First-principles data

[r2SCAN meta-GGA] Sc3ZrN3 (I-43m): density = 4.77 g/cm^3, E_hull (compound itself excluded from the hull) = 50 meV atom⁻¹, cohesive energy Ec = 6.41 eV per atom, electronic DOS g(EF) = 0.35 per eV per atom
[r2SCAN meta-GGA] GaVO₄ (R3c, no. 161): density = 3.41 g/cm^3, E_hull (compound itself excluded from the hull) = 26 meV atom⁻¹, cohesive energy Ec = 5.45 eV per atom
[r2SCAN meta-GGA] InI (Fm-3m): density = 4.73 g/cm^3, E_hull (compound itself excluded from the hull) = 37 meV atom⁻¹, cohesive energy Ec = 2.33 eV per atom; vs observed: InI (Cmcm): density = 5310 kg/m³, or 5.31 g/cm³, cohesive energy = 2.35 eV per atom
[r2SCAN meta-GGA] ThSc₂Pd (Cmcm, no. 63): density = 7.42 g/cm^3, cohesive energy Ec = 4.94 eV per atom, electronic DOS g(EF) = 1.039 per eV per atom